First-principles data

Within r2SCAN+D3(BJ), P2S3 in P21/c is found to have a formation energy per atom of -0.25 eV/atom. As measured, P2S3 (phase not stated) has a formation enthalpy of -0.167 eV/atom (relative to white phosphorus).
Within r2SCAN+rVV10, Ir2O2BrCl3 in C2 is found to have a formation energy per atom of -0.60 eV/atom.